optB86b-vdW run on stack of MoSe2, MoSe2 and WSe2 (bottom to top) in AbA CaC BcB stacking, site letters run upward, cations lowercase and anions uppercase, layers constrained to equal in-plane lattice constants (remark: not checked against measurements) finished: vdW gap d_vdW between layers 1 and 2 from the bottom (atomic plane to atomic plane) = 3.167 Å, vdW gap d_vdW between layers 2 and 3 from the bottom (atomic plane to atomic plane) = 3.180 Å
rev-vdW-DF2 run on 5-layer stack of BN in Ab Ba Cb Bc Cb stacking, atomic planes listed from the bottom, A/B/C for anions and a/b/c for cations (remark: not checked against measurements) finished: vdW gap d_vdW between layers 1 and 2 from the bottom (atomic plane to atomic plane) = 3.288 Å, vdW gap d_vdW between layers 2 and 3 from the bottom (atomic plane to atomic plane) = 3.259 Å, vdW gap d_vdW between layers 3 and 4 from the bottom (atomic plane to atomic plane) = 3.271 Å, vdW gap d_vdW between layers 4 and 5 from the bottom (atomic plane to atomic plane) = 3.284 Å
r2SCAN+rVV10 run on 5-layer stack of WSe2 in AbA BcB AbA BcB CbC stacking, atomic planes listed from the bottom, A/B/C for anions and a/b/c for cations finished: vdW gap d_vdW between layers 1 and 2 from the bottom (atomic plane to atomic plane) = 3.277 Å, vdW gap d_vdW between layers 2 and 3 from the bottom (atomic plane to atomic plane) = 3.271 Å, vdW gap d_vdW between layers 3 and 4 from the bottom (atomic plane to atomic plane) = 3.271 Å, vdW gap d_vdW between layers 4 and 5 from the bottom (atomic plane to atomic plane) = 3.263 Å
r2SCAN+rVV10 run on AbA/CaC/AbA/BcB-stacked 4-layer WS2, atomic planes listed from the bottom, A/B/C for anions and a/b/c for cations finished: vdW gap d_vdW between layers 1 and 2 from the bottom (atomic plane to atomic plane) = 3.131 Å, vdW gap d_vdW between layers 2 and 3 from the bottom (atomic plane to atomic plane) = 3.123 Å, vdW gap d_vdW between layers 3 and 4 from the bottom (atomic plane to atomic plane) = 3.131 Å
rev-vdW-DF2 run on 3-layer MoS2 with AbA BcB CbC stacking, atomic planes listed from the bottom, A/B/C for anions and a/b/c for cations (remark: not checked against measurements) finished: vdW gap d_vdW between layers 1 and 2 from the bottom (atomic plane to atomic plane) = 3.018 Å, vdW gap d_vdW between layers 2 and 3 from the bottom (atomic plane to atomic plane) = 3.042 Å